DFT results

Cu4 Si4 Tm3 [Immm], (121) surface plane by DFT (r2SCAN) (remark: on (121), nearest to Si and Tm) => r2SCAN activation energy for dissociation of adsorbed NH3 1.04 eV, transition-state energy E_TS for dissociative adsorption of NH3 (r²SCAN) -0.17 eV
Cu1 Ge2 Hf1 [P4/nmm], (112) surface plane by DFT (r2SCAN) (remark: on (112), nearest to Cu and Hf) => r2SCAN activation energy for dissociation of adsorbed NH3 0.94 eV, transition-state energy E_TS for dissociative adsorption of NH3 (r²SCAN) -0.46 eV, r²SCAN co-adsorption energy of adjacent NH3 fragments -1.57 eV
Cu1 Ge2 Ti1 [P4/nmm], (112) surface plane by DFT (r2SCAN) (remark: on (112), nearest to Cu and Ti) => r2SCAN activation energy for dissociation of adsorbed NH3 1.00 eV, transition-state energy E_TS for dissociative adsorption of NH3 (r²SCAN) -0.22 eV, r²SCAN co-adsorption energy of adjacent NH3 fragments -1.13 eV
Tm3Cu4Ge4 [Immm], (110) surface by DFT (r2SCAN) (remark: on (110), nearest to Ge and Tm) => r2SCAN activation energy for dissociation of adsorbed NH3 0.98 eV, transition-state energy E_TS for dissociative adsorption of NH3 (r²SCAN) -0.25 eV, r²SCAN co-adsorption energy of adjacent NH3 fragments -1.26 eV